compound & symmetry & case & theory & average volume per atom [A^3/atom] \\
\hline
Hg2 Mg1 Se6 Zn3 & P1 & P1 order with 43% unlike pairs & PET-MAD-S 1.6 (machine-learned potential) & 25.4 \\